| Compound | Space group | Case | Theory | Ionization potential [eV] |
|---|---|---|---|---|
| NiO2 | P63mc | (0001) surface plane, terminated by O over Ni, from the bulk band edges | hybrid DFT (HSE06) | 9.45 |
| SrCaCo(PO4)2 | P-1 | (010) surface, ending in O over O (out of PO), half a plane of O, P (out of PO) and Co, from the bulk band edges | r²SCAN+U | 6.88 |
| Y2TiVO6 | P21/c | (111) surface plane, terminated by 3 O over O, from the bulk band edges | hybrid DFT (HSE06) | 4.38 |
| LiInP2O7 | P21 | (001) surface plane, terminated by a half-occupied layer of O over PO, a half-occupied layer of O and O, from the bulk band edges | DFT (r2SCAN) | 10.41 |